AuKH$_{3}$ [#139] was studied in r2SCAN meta-GGA, where its ΔH$_{f}$ equals -0.2 eV per atom. Within DFT (PBEsol), BiCa$_{2}$I [#166] is found to have a ΔH$_{f}$ of -1.2 eV per atom. Within HSE06 hybrid DFT, HgZnS2 [I-42d] is found to have a ΔH$_{f}$ of -0.6 eV per atom. Y$_{3}$Si$_{2}$ [#127] was studied in r2SCAN meta-GGA, where its density of electronic states g(E) within roughly 0.2 eV on either side of the Fermi level equals 0.810 states/eV per atom. AlHf4N4 [I4/m] was studied in r2SCAN meta-GGA, where its density of electronic states g(E) within roughly 0.2 eV on either side of the Fermi level equals 0.417 states/eV per atom. AlIn$_{3}$As$_{2}$P$_{2}$ [#42] was studied in DFT (PBEsol), where its v$_{t}$ (polycrystal) equals 2.593 km s⁻¹ and its Debye temperature from elastic constants equals 293.1 K. Within HSE06 hybrid DFT, cuprous aluminum tetrabromide [#82] is found to have a C$_{33}$ of 16.14 GPa, a C$_{44}$ of 7.98 GPa, a Poisson's ratio (Hill) of 0.186, a polycrystalline longitudinal sound velocity of 1.945 km s⁻¹, a v$_{t}$ (polycrystal) of 1.207 km s⁻¹ and a Debye temperature from elastic constants of 124.4 K. Within rVV10, BiSbSTeSe [#8] (ε$_{biax}$ = +1% in the (100) plane) is found to have an E(ε) − E(0) of 1.316 meV/atom and an average in-plane stress (tensile positive) of 0.684 GPa.